Simulation summary

formula & space group & system & functional & result \\
\hline
Fe2Co3Pd2 & C2/m & - & PBEsol+DMFT & long-time d-shell moment in the paramagnet (maximum over sites) 2.291 μB; largest unscreened (instantaneous) d-shell local moment 2.634 μB \\
Ir$_{2}$Pt$_{2}$Cu$_{3}$ & No. 12 & - & GGA-PBEsol & mean atomic volume 13 Å^3/atom \\
ordered PbSe$_{0.5}$Te$_{0.5}$ & No. 227 & - & DFT-LDA & mean atomic volume 30 Å^3/atom \\
FePd$_{8}$ & No. 139 & - & GGA-PBEsol & density of states N(E) averaged over approximately E$_{F}$ ± 0.2 eV 1.030 states/eV per atom; degree of spin polarisation around E$_{F}$ -21.54 %; largest local magnetic moment (spin contribution) 3.284 μB \\
C$_{28}$H$_{20}$N$_{2}$O$_{2}$S$_{2}$ & No. 14 & at 2 GPa & r2SCAN+D3(BJ) & lowest zone-center optical phonon frequency (negative if imaginary) 40.50 cm⁻¹ \\
Ba$_{2}$ScBiN$_{6}$ & No. 123 & - & MGGAC & density of states N(E) averaged over approximately E$_{F}$ ± 0.2 eV 1.042 states/eV per atom \\
SnGeGa$_{4}$Se$_{8}$ & No. 160 & - & MACE-MPA-0 (machine-learned potential) & mean atomic volume 26 Å^3/atom \\
V$_{2}$CAs$_{2}$ & No. 166 & +0.75% biaxial strain in the (0001) plane & PBEsol+DMFT & computed energy band gap 0.0 eV \\